According to PBEsol on r²SCAN geometries, dissolved Sn in IrSi (space group Pnma) (rich limits set by the pure elements or spontaneous vacancies, ignoring other compounds) (remark: not checked against measurements) has an equilibrium interstitial diffusion activation energy Q in the Ir-rich limit, measured from its lowest-energy site of 5.12 eV and an equilibrium interstitial diffusion activation energy Q in the Si-rich limit, measured from its lowest-energy site of 4.31 eV. At the RPBE on r²SCAN geometries level, dissolved Li in MoC (space group P-6m2) (rich limits set by the pure elements or spontaneous vacancies, ignoring other compounds) (remark: not checked against measurements) shows an equilibrium interstitial diffusion activation energy Q in the Mo-rich limit, measured from its lowest-energy site of 3.51 eV and an equilibrium interstitial diffusion activation energy Q in the C-rich limit, measured from its lowest-energy site of 3.51 eV. According to r2SCAN, dissolved Sb in ZrSi2 (space group Cmcm) (rich limits set by the pure elements or spontaneous vacancies, ignoring other compounds) (remark: not checked against measurements) has an equilibrium interstitial diffusion activation energy Q in the Zr-rich limit, measured from its lowest-energy site of 6.36 eV and an equilibrium interstitial diffusion activation energy Q in the Si-rich limit, measured from its lowest-energy site of 5.57 eV. According to r2SCAN, dissolved Fe in WN (space group Pm-3m) (rich limits set by the pure elements or spontaneous vacancies, ignoring other compounds) (remark: not checked against measurements; this route is in doubt) has an equilibrium interstitial diffusion activation energy Q in the W-rich limit, measured from its lowest-energy site of 6.93 eV and an equilibrium interstitial diffusion activation energy Q in the N-rich limit, measured from its lowest-energy site of 6.93 eV. According to PBEsol on r²SCAN geometries, Ir impurity in CTi (space group Fm-3m) (chemical-potential range limited by precipitation of the pure elements or by vacancies forming spontaneously, without other compounds as competing phases) (remark: not checked against measurements) has an equilibrium interstitial diffusion activation energy Q in the Ti-rich limit, measured from its lowest-energy site of 6.91 eV and an equilibrium interstitial diffusion activation energy Q in the C-rich limit, measured from its lowest-energy site of 7.58 eV. According to r2SCAN, Mo impurity in RhSi (space group Pnma) (chemical-potential range limited by precipitation of the pure elements or by vacancies forming spontaneously, without other compounds as competing phases) (remark: not checked against measurements) has an equilibrium interstitial diffusion activation energy Q in the Rh-rich limit, measured from its lowest-energy site of 3.23 eV and an equilibrium interstitial diffusion activation energy Q in the Si-rich limit, measured from its lowest-energy site of 4.83 eV. At the optB86b-vdW on r²SCAN geometries level, Os impurity in NZr (space group Fm-3m) (chemical-potential range limited by precipitation of the pure elements or by vacancies forming spontaneously, without other compounds as competing phases) (remark: not checked against measurements) shows an equilibrium interstitial diffusion activation energy Q in the Zr-rich limit, measured from its lowest-energy site of 5.76 eV and an equilibrium interstitial diffusion activation energy Q in the N-rich limit, measured from its lowest-energy site of 7.58 eV. According to RPBE on r²SCAN geometries, dissolved Ni in Pd2Si (space group P-62m) (rich limits set by the pure elements or spontaneous vacancies, ignoring other compounds) (remark: not checked against measurements; this route is in doubt) has an equilibrium interstitial diffusion activation energy Q in the Pd-rich limit, measured from its lowest-energy site of 1.99 eV and an equilibrium interstitial diffusion activation energy Q in the Si-rich limit, measured from its lowest-energy site of 2.61 eV. According to optB86b-vdW on r²SCAN geometries, Sn impurity in B2Hf (space group P6/mmm) (chemical-potential range limited by precipitation of the pure elements or by vacancies forming spontaneously, without other compounds as competing phases) (remark: not checked against measurements; may not be converged with the cell's size; this route is in doubt) has an equilibrium interstitial diffusion activation energy Q in the Hf-rich limit, measured from its lowest-energy site of 10.41 eV and an equilibrium interstitial diffusion activation energy Q in the B-rich limit, measured from its lowest-energy site of 12.84 eV. According to optB86b-vdW on r²SCAN geometries, dissolved Os in Ta2N (space group P-31m) (rich limits set by the pure elements or spontaneous vacancies, ignoring other compounds) (remark: not checked against measurements) has an equilibrium interstitial diffusion activation energy Q in the Ta-rich limit, measured from its lowest-energy site of 5.41 eV and an equilibrium interstitial diffusion activation energy Q in the N-rich limit, measured from its lowest-energy site of 6.96 eV. At the RPBE on r²SCAN geometries level, Zn impurity in Ni2Si (space group Pnma) (chemical-potential range limited by precipitation of the pure elements or by vacancies forming spontaneously, without other compounds as competing phases) (remark: not checked against measurements) shows an equilibrium interstitial diffusion activation energy Q in the Ni-rich limit, measured from its lowest-energy site of 5.00 eV and an equilibrium interstitial diffusion activation energy Q in the Si-rich limit, measured from its lowest-energy site of 3.75 eV. According to PBEsol on r²SCAN geometries, Pd impurity in MoSi2 (space group I4/mmm) (chemical-potential range limited by precipitation of the pure elements or by vacancies forming spontaneously, without other compounds as competing phases) (remark: not checked against measurements; may not be converged with the cell's size; this route is in doubt) has an equilibrium interstitial diffusion activation energy Q in the Mo-rich limit, measured from its lowest-energy site of 5.78 eV and an equilibrium interstitial diffusion activation energy Q in the Si-rich limit, measured from its lowest-energy site of 6.82 eV. At the optB86b-vdW on r²SCAN geometries level, Au impurity in RuSi (space group Pm-3m) (chemical-potential range limited by precipitation of the pure elements or by vacancies forming spontaneously, without other compounds as competing phases) (remark: not checked against measurements; this route is in doubt) shows an equilibrium interstitial diffusion activation energy Q in the Ru-rich limit, measured from its lowest-energy site of 7.03 eV and an equilibrium interstitial diffusion activation energy Q in the Si-rich limit, measured from its lowest-energy site of 6.70 eV. According to optB86b-vdW on r²SCAN geometries, Ti impurity in CNb (space group Fm-3m) (chemical-potential range limited by precipitation of the pure elements or by vacancies forming spontaneously, without other compounds as competing phases) (remark: not checked against measurements; this route is in doubt) has an equilibrium interstitial diffusion activation energy Q in the Nb-rich limit, measured from its lowest-energy site of 10.11 eV and an equilibrium interstitial diffusion activation energy Q in the C-rich limit, measured from its lowest-energy site of 10.24 eV. According to PBEsol on r²SCAN geometries, Pt impurity in NTa (space group P-62m) (chemical-potential range limited by precipitation of the pure elements or by vacancies forming spontaneously, without other compounds as competing phases) (remark: not checked against measurements; may not be converged with the cell's size; this route is in doubt) has an equilibrium interstitial diffusion activation energy Q in the Ta-rich limit, measured from its lowest-energy site of 6.67 eV and an equilibrium interstitial diffusion activation energy Q in the N-rich limit, measured from its lowest-energy site of 9.36 eV. At the PBEsol on r²SCAN geometries level, Sb impurity in Si2W (space group I4/mmm) (chemical-potential range limited by precipitation of the pure elements or by vacancies forming spontaneously, without other compounds as competing phases) (remark: not checked against measurements; may not be converged with the cell's size; this route is in doubt) shows an equilibrium interstitial diffusion activation energy Q in the W-rich limit, measured from its lowest-energy site of 9.64 eV and an equilibrium interstitial diffusion activation energy Q in the Si-rich limit, measured from its lowest-energy site of 8.97 eV. At the PBEsol on r²SCAN geometries level, Ag impurity in CMo2 (space group Pbcn) (chemical-potential range limited by precipitation of the pure elements or by vacancies forming spontaneously, without other compounds as competing phases) (remark: not checked against measurements) shows an equilibrium interstitial diffusion activation energy Q in the Mo-rich limit, measured from its lowest-energy site of 4.75 eV and an equilibrium interstitial diffusion activation energy Q in the C-rich limit, measured from its lowest-energy site of 5.06 eV. At the optB86b-vdW on r²SCAN geometries level, Cr impurity in NV (space group P-6m2) (chemical-potential range limited by precipitation of the pure elements or by vacancies forming spontaneously, without other compounds as competing phases) (remark: not checked against measurements) shows an equilibrium interstitial diffusion activation energy Q in the V-rich limit, measured from its lowest-energy site of 8.63 eV and an equilibrium interstitial diffusion activation energy Q in the N-rich limit, measured from its lowest-energy site of 11.36 eV. According to PBEsol on r²SCAN geometries, Zn impurity in CW (space group P-6m2) (chemical-potential range limited by precipitation of the pure elements or by vacancies forming spontaneously, without other compounds as competing phases) (remark: not checked against measurements) has an equilibrium interstitial diffusion activation energy Q in the W-rich limit, measured from its lowest-energy site of 5.29 eV and an equilibrium interstitial diffusion activation energy Q in the C-rich limit, measured from its lowest-energy site of 5.78 eV. At the optB86b-vdW on r²SCAN geometries level, Mn impurity in Si2Ti (space group Cmcm) (chemical-potential range limited by precipitation of the pure elements or by vacancies forming spontaneously, without other compounds as competing phases) (remark: not checked against measurements) shows an equilibrium interstitial diffusion activation energy Q in the Ti-rich limit, measured from its lowest-energy site of 4.58 eV and an equilibrium interstitial diffusion activation energy Q in the Si-rich limit, measured from its lowest-energy site of 4.03 eV. At the PBEsol on r²SCAN geometries level, Cr impurity in IrO2 (space group P42/mnm) (chemical-potential range limited by precipitation of the pure elements or by vacancies forming spontaneously, without other compounds as competing phases) (remark: not checked against measurements) shows an equilibrium interstitial diffusion activation energy Q in the Ir-rich limit, measured from its lowest-energy site of 4.95 eV and an equilibrium interstitial diffusion activation energy Q in the O-rich limit, measured from its lowest-energy site of 7.60 eV.